Computed values

Q: What does HSE06 on r²SCAN+rVV10 geometries give for w-AlN:Gd with Gd at 8.33% of cation sites ((0001) thin film, -1% epitaxial strain, one Al44Gd4N48 SQS supercell, lowest unconstrained path found for ferroelectric switching of 48 f.u.) (remark: not checked against measurements)?
A: The polarization reversal barrier is 67.9 meV per formula unit.

Task: estimate the HSE06 on r²SCAN+rVV10 geometries result for polar orthorhombic ZrO2 whose cation sites are 6.25% Al and 3.12% Ge, with 1.56% of the O sites vacant to compensate (cell relaxed to zero stress, single Zr29Al2GeO63 SQS, all units switched together through Pbcm, oxygen penetrating the cation planes) (remark: not checked against measurements; the polar phase is strongly distorted).
Answer: polarization reversal barrier 183.1 meV per formula unit

Q: What does HSE06 on r²SCAN+rVV10 geometries give for cation-codoped polar orthorhombic Hf0.5Zr0.5O2 containing Ca (6.25% of cation sites) and W (6.25% of cation sites) (cell relaxed to zero stress, single Hf14Zr14Ca2W2O64 SQS, all units switched together through Pbcm, oxygen penetrating the cation planes) (remark: not checked against measurements)?
A: The polarization reversal barrier is 164.2 meV per formula unit.

Q: What does DFT-LDA give for wurtzite GaN with Y on 33.3% of the cation sites (stress-free, one quasi-random Ga32Y16N48 cell, lowest unconstrained path found for polarization reversal in 48 formula units) (remark: not checked against measurements)?
A: The polarization reversal barrier is 55.7 meV per formula unit.

Q: What does DFT (PBEsol) give for polar o-Hf0.5Zr0.5O2 with 3.12% of the cations replaced by Te (σ = 0, Zr16Hf15TeO64 SQS (one configuration), lowest path found for P reversal of 32 f.u., no constraint on the path) (remark: not checked against measurements)?
A: The polarization reversal barrier is 56.7 meV per formula unit.

Q: What does DFT (r2SCAN) give for Pca2₁ HfO2 with 6.25% Al on cation sites, compensated by vacancies on 1.56% of O sites ((111) epitaxial film, biaxial strain of -2%, alloy modelled by one Hf30Al2O63 SQS, spatially uniform switching by oxygen transit through the metal planes, via Pbcm) (remark: not checked against measurements; the polar phase is strongly distorted)?
A: The polarization reversal barrier is 154.0 meV per formula unit, the end-point energy difference of the switching path (final minus initial) at fixed dopant arrangement is 13.9 meV per formula unit and the Psp (half the switching charge along c) is 77.6 μC/cm².

Q: What does HSE06 on r²SCAN+rVV10 geometries give for GaN (wurtzite), Zn content 8.33% and Zr content 8.33% of cation sites (0 GPa, one Ga40Zn4Zr4N48 quasirandom supercell, spatially uniform +P to −P switching through P6_3/mmc) (remark: not checked against measurements)?
A: The polarization reversal barrier is 361.8 meV per formula unit.

Task: estimate the HSE06 on r²SCAN+rVV10 geometries result for AlN (wurtzite), Zn content 6.25% and W content 2.08% of cation sites (0 GPa, one Al44Zn3WN48 quasirandom supercell, spatially uniform +P to −P switching through P6_3/mmc) (remark: not checked against measurements).
Answer: polarization reversal barrier 205.8 meV per formula unit

Q: What does HSE06 on r²SCAN+rVV10 geometries give for wurtzite AlN with In on 8.33% of the cation sites, with the dopants confined to every second basal plane (stress-free, Al44In4N48 cell, uniform polarization reversal through the layered hexagonal structure) (remark: not checked against measurements)?
A: The polarization reversal barrier is 280.1 meV per formula unit.

Q: What does DFT-LDA give for cation-codoped polar orthorhombic HfO2 containing Y (3.12% of cation sites) and Nb (3.12% of cation sites) (unstressed, one Hf30YNbO64 SQS, uniform polarization inversion, polar → tetragonal → reversed polar) (remark: not checked against measurements)?
A: The polarization reversal barrier is 70.1 meV per formula unit, the end-point energy difference of the switching path (final minus initial) at fixed dopant arrangement is -1.5 meV per formula unit and the Psp (half the switching charge along c) is 56.7 μC/cm².

Task: estimate the r²SCAN+rVV10 result for Pca2₁ ZrO2 with 3.12% Ba on cation sites, compensated by vacancies on 1.56% of O sites ((001) film, +1% biaxial strain, Zr31BaO63 SQS cell, homogeneous polarization switching via the tetragonal phase) (remark: not checked against measurements; the tetragonal structure is no minimum here, so the path may pass by others).
Answer: polarization reversal barrier 46.9 meV per formula unit, end-point energy difference of the switching path (final minus initial) at fixed dopant arrangement 41.7 meV per formula unit and Psp (half the switching charge along c) 43.0 μC/cm²

Task: estimate the DFT (PBEsol) result for w-GaN:Yb with Yb at 8.33% of cation sites (0 GPa, one Ga44Yb4N48 quasirandom supercell, spatially uniform +P to −P switching through P6_3/mmc) (remark: not checked against measurements).
Answer: polarization reversal barrier 393.2 meV per formula unit, end-point energy difference of the switching path (final minus initial) at fixed dopant arrangement 0.1 meV per formula unit and Psp (half the switching charge along c) 128.0 μC/cm²